Simulation summary

the reaction Ru(CH2CHCHCH2)(PhEt)* → Ru(CH2CHCHCH)(PhEt)* + H* on Ru(10-15), PhEt: ethylbenzene / harmonic transition-state theory on optB88-vdW//rev-vdW-DF2 (remark: the same calculation in rev-vdW-DF2 missed its lab check on barriers) / log10 of the forward rate constant in s⁻¹ (200 °C): 5.0 / log10 of the forward rate constant in s⁻¹ (300 °C): 6.3 / log10 of the forward rate constant in s⁻¹ (400 °C): 7.2 / log10 of the backward rate constant in s⁻¹ (300 °C, per site at unit coverages): -6.1 / log10 of the reaction probability per collision from the gas (300 °C): 0.0
surface step HI* + O* → OH* + I* over Al/Ir-terminated IrAl(110) / harmonic transition-state theory on RPBE//rev-vdW-DF2 / log10 of the forward rate constant in s⁻¹ (200 °C, per site at unit coverages): 12.9 / log10 of the forward rate constant in s⁻¹ (300 °C, per site at unit coverages): 12.9 / log10 of the forward rate constant in s⁻¹ (400 °C, per site at unit coverages): 12.8 / log10 of the backward rate constant in s⁻¹ (300 °C, per site at unit coverages): 2.2
Mo(PF3)2(ads) → Mo(PF3)(ads) + PF3(ads) on hexagonal MoSi2(10-11) (Si termination) / harmonic transition-state theory on rev-vdW-DF2 (remark: this method missed its lab check on barriers; only an estimate, as no saddle converged) / log10 of the forward rate constant in s⁻¹ (200 °C): -0.8 / log10 of the forward rate constant in s⁻¹ (300 °C): 1.7 / log10 of the forward rate constant in s⁻¹ (400 °C): 3.5 / log10 of the backward rate constant in s⁻¹ (300 °C, per site at unit coverages): 5.7
surface reaction CNH2_ads → NH2_ads + C_ads on Si-terminated WSi2(112) in the tetragonal phase / harmonic transition-state theory on r2SCAN+rVV10//rev-vdW-DF2 (remark: the same calculation in rev-vdW-DF2 missed its lab check on barriers; the surface itself rearranges) / log10 of the forward rate constant in s⁻¹ (200 °C): 2.2 / log10 of the forward rate constant in s⁻¹ (300 °C): 4.0 / log10 of the forward rate constant in s⁻¹ (400 °C): 5.3 / log10 of the backward rate constant in s⁻¹ (300 °C, per site at unit coverages): -1.8